First-principles data

Calculations on an In atom (bonded to 5 O; to 6 O without the defect; 2.60 Å from the defect) at an O vacancy (charge +2; the missing O was bonded to 3 In and 1 Ga; nearest metals Ga at 2.2 Å, In at 2.2 Å, In at 2.3 Å, In at 2.6 Å and Ga at 3.4 Å) in InGaZnO4 in the amorphous state with HSE06 on r2SCAN geometries (remark: such values missed their lab check, which had only other elements; a learned potential made the glass; the sign means little, as η is near 1) yield an indium-115 quadrupolar coupling C_Q of 308 MHz.